GGA-PBEsol run on SnPb5S3Te3 (Cm) finished: formation energy from the elements = -0.40 eV/atom
GGA-PBEsol run on TbAgTe₂ (P-42₁m, No. 113) (remark: not the ground state) finished: formation energy from the elements = -0.88 eV/atom
MACE-MPA-0 (machine-learned potential) run on AgAsO₃ (C2/m, No. 12) finished: formation energy from the elements = -1.01 eV/atom
GGA-PBEsol run on Mn₄FeAl₅ (P4/mmm, No. 123) finished: formation energy from the elements = -0.25 eV/atom
optB88-vdW run on ScRuPtSn (I-4m2) (remark: doubtful: it includes the strain energy of another functional's geometry) finished: formation energy from the elements = -0.61 eV/atom
GGA-PBEsol run on Ti₈Ru₅Ir (P1, No. 1) finished: formation energy from the elements = -0.68 eV/atom
r²SCAN run on Ba6Sr8Ni (R-3) finished: formation energy from the elements = 0.01 eV/atom
r²SCAN run on Hg₈Zn₄Se₆Te₃S₃ (Cm, No. 8) finished: formation energy from the elements = -0.37 eV/atom
DFT-LDA run on Sc₂FeAg (P4/mmm, No. 123) finished: formation energy from the elements = -0.32 eV/atom
r²SCAN run on TiWCoPtSi₄ (Cm, No. 8) finished: formation energy from the elements = -0.32 eV/atom
optB86b-vdW run on TaCoCuAl (F-43m) (remark: doubtful: it includes the strain energy of another functional's geometry) finished: formation energy from the elements = -0.29 eV/atom
MACE-MPA-0 (machine-learned potential) run on Ti₂TaW₂Mo₄ (C2/m, No. 12) finished: formation energy from the elements = -0.13 eV/atom
r²SCAN run on YZr2Zn (P4mm) finished: formation energy from the elements = -0.12 eV/atom
GGA-PBEsol run on AgAl₂In₃Se₈ (P-4, No. 81) finished: formation energy from the elements = -0.57 eV/atom
r2SCAN+SOC run on LaAgCu (C2/m, No. 12) (remark: doubtful: it includes the strain energy of another functional's geometry) finished: formation energy from the elements = -0.23 eV/atom
GGA-PBEsol run on Ba2PoMnO6 (Fm-3m) (remark: not the ground state) finished: formation energy from the elements = -2.10 eV/atom